At the level of a mean-field microkinetic model on r²SCAN+rVV10//rev-vdW-DF2 (worse than guessing on published processes), thermal atomic layer deposition of platinum on Pt(111) from platinum acetylacetonate (Pt(acac)2) and H₂O₂ (doses: 10 Pa for 2 s then 100 Pa for 10 s, with 5 s purges, acac: acetylacetonate) (remark: this model missed its lab check; the model has no sink for the precursor's carbon, so any that stays limits growth; saturation is unsure, as dense layers rebuild the surface; self-limited growth) shows a net Pt gain per ALD cycle at a substrate temperature of 200 °C of 1.4 atoms/nm², a net Pt gain per ALD cycle at a substrate temperature of 300 °C of 1.8 atoms/nm² and a net Pt gain per ALD cycle at a substrate temperature of 400 °C of 1.5 atoms/nm².